Ga₅PtCa (P4/mmm)
functional: r2SCAN
remark: metallic, and in good metals electrons carry most of the heat
bulk over shear modulus: 1.92
longitudinal sound speed: 4.15 km/s
transverse sound speed: 2.30 km/s
mean sound speed: 2.56 km/s
Debye temperature: 289 K
minimum lattice thermal conductivity: 0.70 W/(m K)

RuLiCl₂F₄ (P-42₁m)
functional: r2SCAN+rVV10
mean electron mass: 10.00 m_e

AlRbSi (P4/nmm)
functional: r2SCAN
computed band gap: 0.0 eV

ZnGa9Al2 (P4/mmm)
functional: r2SCAN
states at the Fermi level: 0.39 per eV per atom

GaCa₂Si (P2₁/m)
functional: r2SCAN
colour CIELAB (L*): 72
colour CIELAB (a*): 0.00
colour CIELAB (b*): 4
colour CIELAB (C*): 4

HgCl₂·H₂O (Cmc2₁)
functional: r2SCAN+rVV10
hole mass (along c): 0.99 m_e
hole mass (along b): 6.3 m_e
hole mass (along a): 12 m_e

Sn₂Pb₄Sb₂O₁₃ (Imm2)
functional: r2SCAN
distance to the next valence band: 0.01 eV

CoLa₂RaS₅ (I4/mcm)
functional: r2SCAN
largest spin moment within a sphere: 2.28 μB